compound	space group	case	theory	remark	magnetic moment per atom [μ_B/atom]
Cr2Se2ClI	Pmm2	+3% equibiaxial strain in (001)	HSE06 hybrid DFT	-	1.0
TiCr2AlC2	P6_3/mmc	shear strain of +2.25% between the [11-20] and [0001] directions	DFT (PBEsol)	-	0.2
NiGeO3	R32	R32 configuration, 88% heteroatomic pairs	N12	not the ground state	0.4
MnFe5GeGa	Amm2	-	DFT-LDA	-	1.3